Task: estimate the r2SCAN meta-GGA result for the recoil ejection of Cl from the surface of initially clean asymmetric-dimer Si(100)-p(2×2) with Cl added to a coverage of 13.5 × 10¹⁴ atoms/cm² (primary knock-on atom Cl in the topmost position, 1 Cl–Si bond to the slab, directed along the normal toward vacuum, 1.18 nm² cell, 0 K) (remark: this method missed its lab check on differences between elements' cohesive energies).
Answer: frozen-atom removal energy (to take neutral Cl far away with every atom frozen) 4.35 eV

Task: estimate the r2SCAN+rVV10 on r2SCAN geometries result for the recoil ejection of SiH from the surface of α-cristobalite SiO2(101) with 4.9 Si-H per nm² (whole SiH group kicked along the outward surface normal, 3 Si–O bonds to the surface, group's Si atom 1.35 Å below the topmost atom, 1.63 nm² cell, 0 K) (remark: not checked against measurements).
Answer: frozen-atom removal energy (to take neutral SiH far away with every atom frozen) 16.46 eV